Calculated properties

According to transition-state theory on optB88-vdW//r2SCAN+rVV10, the reaction O-H* + Hf(NMe2)4 → O-Hf(NMe2)3* + HNMe2 (Hf(NMe2)4 = tetrakis(dimethylamido)hafnium) at a full inhibitor layer of aniline (bound by aniline + OH* → C6H6N* + H2O; 2.7 per nm²) on amorphous MoO3 with 4.1 OH per nm² (a model of molybdenum's native oxide) (1.46 nm² cell, gas at 10 Pa) (remark: not checked against measurements; a structure isn't fully relaxed; from a constrained structure, not a true saddle; its electronic state is in doubt; one patch of a glass that a learned potential made; with estimated vibrations) has a log10 of the net rate per site in s⁻¹, ignoring competing reactions (150 °C) of -1.6, a log10 of the net rate per site in s⁻¹, ignoring competing reactions (250 °C) of 1.2 and a log10 of the net rate per site in s⁻¹, ignoring competing reactions (350 °C) of 2.1.
At the PBEsol + Boltzmann transport with a constant relaxation time level, Ca6Cu2Sn7 (C2/m) (crystal structure from r²SCAN, cell edges b, c, a in order of increasing length) (remark: the same calculation in r2SCAN missed its lab check on Hall coefficients for a constant mean free path; so anisotropic that a polycrystal's value can lie far from the mean) shows an ordinary weak-field Hall coefficient at 295 K (negative if electron-like) (averaged over directions) of 3.97 ×10⁻¹⁰ m³/C.
According to rev-vdW-DF2//r2SCAN+rVV10, SiH2Cl2 on NH2/NH-covered amorphous Si3N4 (4.3 and 4.3 per nm², respectively) (adsorbed as the whole molecule, 0.86 per square nanometre) (remark: not checked against measurements; one small patch, and a learned potential made the glass; the surface is metastable, as it has a lower form) has an adsorption energy (negative if bound) of -0.84 eV.
According to ωB97M(2)//PBE0-D3(BJ), the gas-phase reaction CoCp2 + H2O → CoCp(OH) + CpH (remark: not checked against measurements; far from the other functionals; a ground state's spin is unsure) has a reaction enthalpy at 298 K of 226.1 kJ/mol.